{"formula": "otherwise H-covered AlN(0001)", "case": "reaction GeH4(g) + NH2* → NH(GeH3)* + H2(g) (exchange with a surface group; the two bonds swap partners) at a surface Al atom, H on three top atoms in four, a neighbouring Al bears H, 1.00 nm² cell", "xc": "transition-state theory on r2SCAN+rVV10", "remark": "not checked against measurements; a higher saddle may lie on the way; a lower path may exist; the surface rearranged as it relaxed", "log10 r (r in s⁻¹ per free site), from the gas phase at 1 Torr and 1100 °C": -6.0, "log10 r (r in s⁻¹ per free site), from the gas phase at 1 Torr and 1350 °C": -4.5, "log10 r (r in s⁻¹ per free site), from the gas phase at 1 Torr and 1600 °C": -3.3, "base-10 logarithm of the rate constant (s⁻¹) at 1100 °C, with the adsorbed state as the initial state": -0.1, "base-10 logarithm of the rate constant (s⁻¹) at 1350 °C, with the adsorbed state as the initial state": 1.8, "base-10 logarithm of the rate constant (s⁻¹) at 1600 °C, with the adsorbed state as the initial state": 3.2}
{"formula": "SiH₂I₂* → SiHI₂* + H* step on Ni-terminated δ-Ni₂Si (100) (indexed with b < a < c) bearing a precoverage of 22.9 Ni per square nanometre", "case": "1.05 nm² surface supercell", "xc": "harmonic transition-state theory on RPBE//rev-vdW-DF2", "remark": "the saddle is mainly another motion than the bond's breaking; further bonds break past the saddle", "base-10 logarithm of the reactive sticking coefficient at 300 °C": -2.9}
{"formula": "In-Ga-O in the amorphous phase (In:Ga at. ratio 2:1)", "case": "O atom (bonded to 3 In and 1 Ga at 1.96 to 2.29 Å), no defects, quench #3", "xc": "LAK on r2SCAN geometries", "remark": "such values missed their lab check; a learned potential made the glass", "¹⁷O quadrupole coupling C_Q (eQV_zz/h) [MHz]": -2.36}
{"formula": "surface-bound CH₃CCHC on aluminum-terminated Ni₂Al₃(101̄1)", "xc": "optB88-vdW//rev-vdW-DF2", "remark": "the same calculation in rev-vdW-DF2 missed its lab check", "formation energy referenced to gas-phase CH₄ and H₂ [eV]": 3.45}
{"formula": "Na₂Si₂O₅ glass", "case": "one He atom, at one cell's bottleneck, in a ring of 2 Na, 5 Si and 7 O atoms, centred 1.22 Å from the nearest atom of the undisturbed glass, closest contact He to O 2.36 Å", "xc": "PBE0-D3(BJ) on r2SCAN+rVV10 geometries", "remark": "not checked against measurements; a learned potential made the glass; bonds of the glass change", "permeation activation energy EP (maximum along the most favorable pathway through the glass, measured from the free gas) [eV]": 0.34, "diffusion barrier (highest point on the lowest-barrier path through the glass, relative to the lowest-energy site) [eV]": 0.36}
{"formula": "hexagonal La₂O₃", "case": "V_La–Zr_La center, net charge -2 e", "xc": "r2SCAN", "remark": "such values missed their lab check", "initial-state O 1s ΔBE referenced to the defect-free host (1 atom, distance to defect center 3.7 Å, algebraic minimum over 2 nonequivalent sites at that distance) [eV]": -0.46, "initial-state O 1s core-level binding energy shift relative to the pristine crystal for an atom 3.7 Å from the defect center (higher value of 2 inequivalent site types at that distance) [eV]": -0.25, "O 1s EB(defective) − EB(pristine) in the initial-state picture for an atom 3.8 Å from the defect centre [eV]": 0.20, "O 1s EB(defective) − EB(pristine) in the initial-state picture for an atom 4.1 Å from the defect centre [eV]": -0.16, "O 1s EB(defective) − EB(pristine) in the initial-state picture for an atom 4.2 Å from the defect centre [eV]": -0.55, "initial-state O 1s ΔBE referenced to the defect-free host (1 atom, distance to defect center 4.7 Å, algebraic minimum over 2 nonequivalent sites at that distance) [eV]": -0.39}
{"formula": "single Cd atom on freestanding 1H-phase WSe₂ monolayer with both Se atoms removed from each of two neighbouring columns", "xc": "HSE06+rVV10 on r2SCAN+rVV10 geometries", "remark": "not checked against measurements", "penetration barrier through the sheet from the landing site [eV]": 1.45, "energy barrier for passing through the monolayer from its lowest-energy site [eV]": 1.58}
{"formula": "In-Zn-O in the amorphous phase (In:Zn at. ratio 5:1)", "case": "In atom (bonded to 6 O; 3.82 Å from the defect) at interstitial H (charge -1; as H on metal; nearest metals In at 1.8 Å, Zn at 1.9 Å, In at 2.8 Å, Zn at 2.9 Å and In at 2.9 Å)", "xc": "HSE06 on r2SCAN geometries", "remark": "such values missed their lab check, which had only other elements; a learned potential made the glass; usually not the lowest form at this charge; the sign means little, as η is near 1", "¹¹⁵In C_Q [MHz]": 166}
{"formula": "H loss from SiH₄* to form SiH₃* and H* on the Si-terminated (112) facet of tetragonal-phase WSi₂ already carrying 7.2 Si adatoms per nm²", "case": "1.24 nm² surface supercell", "xc": "harmonic transition-state theory on RPBE//rev-vdW-DF2", "remark": "the surface itself rearranges; an adsorbed state may be short-lived", "log10 kb (s⁻¹ per site, unit coverages) at 300 °C": -2.0}
{"formula": "C-type O₃Y₂", "case": "Hᵢ–Si_Y center, charge 0, C3 symmetry, local vibrational mode: the 3rd highest of 4, 2-fold degenerate", "xc": "RPBE at r2SCAN's lattice", "remark": "its lab check passed, but had no case like this; the structure may be metastable in r2SCAN", "harm. freq. [1/cm]": 765}
{"formula": "amorphous In-Ga-Zn oxide (In:Ga:Zn = 1:3:6)", "case": "O atom (of a hydroxyl; neighbours Zn at 2.01 Å (which has 4 O), Zn at 2.01 Å (4 O), Ga at 2.03 Å (5 O); H at 0.997 Å; 1.0 Å from the defect) at interstitial H (charge +1; as a hydroxyl; nearest metals Zn at 2.3 Å, Zn at 2.4 Å, Ga at 2.5 Å, Zn at 2.6 Å and Ga at 2.7 Å)", "xc": "LAK with a full core hole on r2SCAN geometries", "remark": "such values missed their lab check; a learned potential made the glass", "shift in the O K-edge absorption threshold with respect to the same atom without the defect [eV]": 1.91, "O K-edge NEXAFS centroid shift referenced to the same atom without the defect [eV]": 0.78}
{"formula": "polar orthorhombic ZrO₂ (space group 29) with a cation-site Ce fraction of 12.5%", "case": "ε = 0% (biaxial), (111) film, Zr₂₈Ce₄O₆₄ SQS supercell, uniform P reversal, spacer and polar layers trading places", "xc": "r2SCAN+rVV10", "V/N_cation at the transition state [Å³]": 34.89, "calculated band-gap energy (at the transition state) [eV]": 2.47}
{"formula": "NaCl", "sg": "Fm-3m", "case": "in tension along [111], other stresses relaxed", "xc": "r2SCAN", "tensile Cauchy stress σ at a strain of 1% [GPa]": 0.35, "tensile Cauchy stress σ at a strain of 2.5% [GPa]": 0.89, "tensile Cauchy stress σ at a strain of 5% [GPa]": 1.85, "tensile Cauchy stress σ at a strain of 7.5% [GPa]": 2.78, "tensile Cauchy stress σ at a strain of 10% [GPa]": 3.77, "tensile Cauchy stress σ at a strain of 12.5% [GPa]": 4.72}
{"formula": "gas-phase ion-pair formation e⁻ + SbMe2(NiPr2) → SbMe(NiPr2)⁺ + CH3⁻ + e⁻", "xc": "PBE0-D3(BJ)//ωB97X-D3(BJ)", "remark": "not checked against measurements", "thermochemical onset at 0 K [eV]": 8.62}
{"formula": "m-HfO₂", "case": "V_O–Sc_Hf center, charge +2, spin 1/2, on the O site with 3 Hf at a mean 2.08 Å, about C1 symmetry, nucleus: O with 3 Hf at 2.04 to 2.19 Å, 2.56 Å from the atom with the most spin", "xc": "PBEsol on HSE06 geometries", "¹⁷O A_iso [MHz]": -12.1, "¹⁷O dipolar hyperfine coupling T (A∥ = a_iso + 2T) [MHz]": -20.1, "e²qQ/h for ¹⁷O [MHz]": -2.16, "spin-up minus spin-down electron count in the atom's Voronoi cell [electrons]": 0.129}
{"formula": "c-BN", "case": "Co_B center, charge -1, spin 3/2, about Td symmetry, nucleus: B with 4 N at 1.56 to 1.57 Å, 3.61 Å from the atom with the most spin, mean of 6 alike", "xc": "r2SCAN on HSE06 geometries", "¹¹B nuclear quadrupole coupling eQV_zz/h [MHz]": -0.18, "spin-up minus spin-down electron count in the atom's Voronoi cell [electrons]": 0.000}
{"formula": "lone cadmium atom on a free-standing one-layer 1T-TiS₂ membrane with two S vacancies, one in each face and as near each other as possible", "xc": "r2SCAN+rVV10", "remark": "this method missed its lab check; the empty opening is metastable", "depth of the deepest binding site below the free-atom energy (positive if bound) [eV]": 1.12, "relative energy of the permeation transition state (reference: isolated atom) [eV]": 0.73, "formation energy at the most stable site, referenced to bulk Cd [eV]": 0.20, "energy change on moving one Cd atom from the bulk to the transition state for crossing the sheet [eV]": 2.05, "energy relative to an adatom on the pristine sheet at its deepest site [eV]": -0.47, "energy of the penetration transition state referenced to the adatom on the pristine sheet [eV]": 1.38}
{"formula": "abstraction Zn(CH₃)₂(g) + O(g) → Zn(CH₂)(CH₃)(g) + OH(g)", "xc": "transition-state theory with Eckart tunneling on r2SCAN-D4//ωB97X-D3(BJ)", "remark": "in ωB97M-V at 300 °C it's limited by collisions, so only an upper bound; overstated, as the saddle lies below the reactants; the pair may be trapped as a complex", "log10 of the bimolecular rate constant in cm³/(molecule·s) at 100 °C (high-pressure limit)": -9.2, "log10 of the bimolecular rate constant in cm³/(molecule·s) at 200 °C (high-pressure limit)": -9.2, "log10 of the bimolecular rate constant in cm³/(molecule·s) at 300 °C (high-pressure limit)": -9.1, "log10 of the bimolecular rate constant in cm³/(molecule·s) at 400 °C (high-pressure limit)": -9.1}
{"formula": "gaseous Pt(CH3O)3F3", "xc": "ωB97X-D3(BJ)", "electric dipole magnitude [D]": 3.12}
{"formula": "fluorinated monoclinic HfO2(-111), with 18.3 F per nm²", "case": "reaction Hf(THF)2* + 4 F* → Hf vacancy + HfF4(THF)2(g) at a top Hf atom (originally bonded to 6 F; already out on the surface, 6.3 Å from its lattice site), in a rebuilt form of the surface, 1.31 nm² cell", "xc": "r2SCAN+rVV10", "remark": "not checked against measurements; the surface has many rebuilt forms, and lower ones may exist; the surface is metastable, as it has a lower form", "E_des(etch product) [eV]": 3.99}
{"formula": "a-In–Ga–Zn–O with cation ratio In:Ga:Zn = 3:2:1", "case": "In atom (with a share of the trapped electrons; neighbours O at 2.13, 2.13 and 2.18 Å; nearest metal Zn at 3.04 Å; 1.7 Å from the defect) at an O vacancy (charge 0; the missing O was bonded to 2 In, 1 Ga and 1 Zn; nearest metals In at 1.7 Å, Ga at 1.8 Å, Zn at 2.2 Å, In at 2.4 Å and In at 3.4 Å)", "xc": "r2SCAN", "remark": "a learned potential made the glass", "ns(defect) − ns(no defect) within the same atom's sphere": 0.14}
{"formula": "the gas-phase dissociative ionization e⁻ + AsH(OiPr)2 → As(OiPr)2 + H⁺ + 2 e⁻", "xc": "B2GP-PLYP-D3(BJ)//ωB97X-D3(BJ)", "remark": "not checked against measurements", "thermochemical onset at 0 K [eV]": 16.39}
{"formula": "InAlP₂:Zn (P-4m2, [Zn] = 3.4×10²⁰ cm⁻³, 3.12% of In sites)", "case": "ordered-alloy model without spin-orbit coupling, periodic arrangement of neutral dopant atoms, undoped bulk r2SCAN cell dimensions", "xc": "LAK on r2SCAN geometries", "remark": "not checked against measurements", "v_doped/v_undoped (band velocity at the Fermi surface, supercell folding corrected)": 0.97, "retained spectral weight (unfolded band, Fermi surface) [%]": 85, "zinc admixture in the band at the Fermi energy [%]": 3.0, "host band weight on the substitution site before doping (at the Fermi surface) [%]": 0.5}
{"formula": "reaction Mo(CH2CHCH2)Cp(CO)2* + O* → Mo(CH2CHCH2)Cp(CO)* + CO2* on Mo(110) precovered with 4.6 O per nm²", "case": "1.75 nm² surface supercell", "xc": "r2SCAN+rVV10//rev-vdW-DF2", "remark": "the same calculation in rev-vdW-DF2 missed its lab check on clean surfaces' barriers; the barrier may be too high, as the path starts above the reactants' lowest state; the clean surface's cell may differ in width", "ΔEa,app (covered − clean), with gas-phase reference states [eV]": 1.26}